Simulation summary

B3N2P (Imm2); MACE-MPA-0 (machine-learned potential) (remark: without LO-TO splitting); maximum zone-center phonon frequency (no LO-TO splitting): 686 1/cm
Au₂ZnSiTe₄ (I4̄); DFT-r2SCAN (remark: without LO-TO splitting); maximum zone-center phonon frequency (no LO-TO splitting): 325 1/cm
MnAl (P4/mmm); HSEsol (remark: doubtful; without LO-TO splitting); maximum zone-center phonon frequency (no LO-TO splitting): 289 1/cm
PbSnSSe (R3m), external pressure of 4.5 GPa; DFT-r2SCAN (remark: without LO-TO splitting); maximum zone-center phonon frequency (no LO-TO splitting): 202 1/cm
CsRbInGaO₄ (I4̄), external pressure of 9 GPa; DFT-PBEsol (remark: without LO-TO splitting); maximum zone-center phonon frequency (no LO-TO splitting): 747 1/cm
Ir₂PtNi (I4̄m2), (001) in-plane biaxial strain of +1.5%; DFT-HSE06 (remark: without LO-TO splitting); maximum zone-center phonon frequency (no LO-TO splitting): 233 1/cm
B₅N₃PAs (Imm2); GFN1-xTB (tight binding) (remark: without LO-TO splitting); maximum zone-center phonon frequency (no LO-TO splitting): 984 1/cm
Ba₂AuCu (R3m), +2.4% [11̄00] uniaxial strain; optB88-vdW (remark: without LO-TO splitting); maximum zone-center phonon frequency (no LO-TO splitting): 131 1/cm
NbTe₂Br₂ (P1̄), fixed NbSe₂Br₂ cell; SevenNet-l3i5+D3(BJ) (machine-learned potential) (remark: without LO-TO splitting); maximum zone-center phonon frequency (no LO-TO splitting): 245 1/cm
GaScInN₃ (Imm2); PET-OMat-S+D3(BJ) (machine-learned potential) (remark: without LO-TO splitting); maximum zone-center phonon frequency (no LO-TO splitting): 570 1/cm
Te₂P₂S (R3̄m); BEEF-vdW (remark: without LO-TO splitting); maximum zone-center phonon frequency (no LO-TO splitting): 325 1/cm
Y₂Ga₃Al₃ (Pmmm); DFT-HSE06 (remark: without LO-TO splitting); maximum zone-center phonon frequency (no LO-TO splitting): 283 1/cm
CuNb2Sb3 (P-4m2), +1.5% uniaxial strain along [001]; vdW-DF2 (remark: without LO-TO splitting); maximum zone-center phonon frequency (no LO-TO splitting): 181 1/cm
Ba₃Ti₂S₇ (I4/mmm), external pressure of 2 GPa; PET-OMAD-S (machine-learned potential) (remark: without LO-TO splitting); maximum zone-center phonon frequency (no LO-TO splitting): 347 1/cm
Sc3AgAl2 (P4/mmm), on the lattice of Sc3CuAl2; DFT-HSE06 (remark: without LO-TO splitting); maximum zone-center phonon frequency (no LO-TO splitting): 310 1/cm
BaPbS₂ (Pm); DFT-PBEsol (remark: without LO-TO splitting); maximum zone-center phonon frequency (no LO-TO splitting): 207 1/cm